DFT results

Crystal	Functional	Remark	Energy barrier measured from the isolated adsorbed reactants [eV]
the reaction RhCl(CO)2* + AlCl3* → AlCl4* + Rh(CO)2* on Al/Rh-terminated RhAl(110)	RPBE//rev-vdW-DF2	a lower path, on which other bonds change too, may exist; only an estimate, as no saddle converged	0.19